Calculated properties

LDA gives a (001)-oriented film of Sr$_5$Sn$_2$ (about 8 Å thick, with Al for the outermost Sn) an electronic density of states near the Fermi level (within about 0.2 eV) of 0.906 states/eV per atom.